First-principles data

Calculations on Li$_{2}$BeI$_{4}$ (I$\bar{4}$2m) with r²SCAN+rVV10 yield a slope of E$_{g}$ versus pressure of -127 meV/GPa, a calculated change in band gap per unit volumetric strain of 1.67 eV, a calculated volume deformation potential of the minimum direct band gap of 1.84 eV and a K of 13.1 GPa.